Cd3 Mg1 Se2 Te2 [Amm2]
functional: r2SCAN+D4
hole conductivity effective mass (directional harmonic mean): 0.291 m₀

HfPtGe [P-62m]
functional: rev-vdW-DF2
enthalpy of formation: -0.83 eV/atom

CsLiCdO2 [P3m1]
functional: vdW-DF-cx
enthalpy of formation: -1.48 eV/atom

Nb1 O4 Sc1 [C2/c]
functional: SevenNet-0 (machine-learned potential)
bulk elastic modulus: 137 GPa